First-principles data

compound & space group & system & theory & remark & result \\
\hline
NiS2 & - & Ir substituting for Ni in a sheet, 1 in 8 & DFT (LDA) & doubtful: it includes the strain energy of another functional's geometry & substitutional energy 1.26 eV \\
In₂Ga₂BAs₅ & I4̄m2 & (100) facet, 5.9 Å film & r²SCAN+D3(BJ) & - & surface energy per unit area 0.80 J/m2 \\
A15 V3Au & Pm-3n & Ti substituting for Au, 1 in 8 & DFT-PBEsol & - & substitutional energy -0.07 eV \\
BiInSb₂Se₆ & Cm & - & HSE06+D3 & - & conduction-band effective mass 0.23 m0 \\
Ti₅In₆ & Immm & (001) facet, 13.2 Å film & r²SCAN+D3(BJ) & - & surface energy per unit area 1.69 J/m2 \\
Sc₂InN & Cmcm & (001) facet, 4.5 Å film & DFT-r2SCAN & - & surface energy per unit area 1.12 J/m2 \\
BaCoSi & P4/nmm & neutral Si vacancy, 24-atom cell, from the pure elements & DFT-r2SCAN & doubtful & formation enthalpy 3.39 eV \\
Zr4CoGa & P4/mcc & (101) surface, 8.3 Å film & vdW-DF-C09 & - & calculated bandgap 0.00 eV \\
EuCoGe₃ & I4mm & antimony-for-germanium substitution (6-fold site), 1 in 15 & DFT-HSE06 & - & density of states within about 0.4 eV of the Fermi energy 0.303 states/eV per atom; spin polarization near EF 11.77 %; total spin moment ms of the cell 34.35 Bohr magnetons; highest spin magnetic moment among all atomic sites 6.894 Bohr magnetons \\
TiCo₄Ge₆ & - & (100)-oriented film, about 9 Å thick (on the ordered crystal's own axes), with Ir for the outermost Co & DFT-PBEsol & - & work function φ 4.88 eV \\
PdAu₁₄In & Amm2 & neutral missing gold atom (site 6 of 7), 32-atom cell, from the pure elements & DFT-HSE06 & doubtful: it includes the strain energy of another functional's geometry & formation enthalpy 0.58 eV \\
HfTiBi & Pnma & - & DFT-r2SCAN & - & density of states within about 0.4 eV of the Fermi energy 0.732 states/eV per atom \\
MgRhPtAl & F4̄3m & iron-for-rhodium substitution, 1 in 8 & DFT-r2SCAN & - & a 6.084 Å; average distance from the impurity site to the 8 nearest atoms 2.605 Å; per-atom volume change ΔV/V0 -0.702 % \\
chalcopyrite CdSnAs₂ & - & bismuth-for-cadmium substitution, 1 in 8 & SCAN & doubtful: it includes the strain energy of another functional's geometry & substitutional energy 1.83 eV \\
Cs₂AgCl₇ & I4/mmm & (010) facet, 3.8 Å film & DFT-r2SCAN & - & calculated bandgap 0.62 eV \\
Sc₃Pt₂Sn₃ & P6̄2m & - & DFT-PBEsol & - & volume 19.9 A^3/atom \\
KV3Sb5 & P6/mmm & Ga substituting for Sb (6-fold site), 1 in 15 & DFT-HSE06 & - & substitutional energy -0.25 eV \\
BaSrPbF6 & Imm2 & - & DFT-r2SCAN & - & polycrystalline transverse sound velocity 2.186 km s⁻¹; θD from the mean sound velocity 279.9 K \\
LaYIrGa & - & (010)-oriented film, about 10 Å thick (on the ordered crystal's own axes), with Sn for the outermost Ga & DFT-r2SCAN & - & work function φ 3.19 eV \\
LuCu₂O₄ & I4₁/a & cadmium-for-copper substitution, 1 in 8 & AM05 & doubtful: the run may have ended in a false, metastable or unconverged electronic or spin state & density of states within about 0.4 eV of the Fermi energy 0.407 states/eV per atom; spin polarization near EF 0.51 %; total spin moment ms of the cell 0.106 Bohr magnetons; highest spin magnetic moment among all atomic sites 0.034 Bohr magnetons \\
La₅AuSn₂ & Pbam & germanium-for-tin substitution, 1 in 8 & DFT-HSE06 & - & density of states within about 0.4 eV of the Fermi energy 0.678 states/eV per atom \\
La₂Pd₅Ge₂ & P4/mmm & neutral palladium-on-lanthanum antisite (12-fold site), 36-atom cell & BEEF-vdW & - & density of states within about 0.4 eV of the Fermi energy 0.535 states/eV per atom \\
Si₅C₇ & Pmm2 & phosphorus-for-silicon substitution (site 4 of 5), 1 in 20 & HSEsol & - & density of states within about 0.4 eV of the Fermi energy 0.092 states/eV per atom \\
SrPdP & I41md & O substituting for P, 1 in 10 & DFT-HSE06 & - & substitutional energy -0.09 eV \\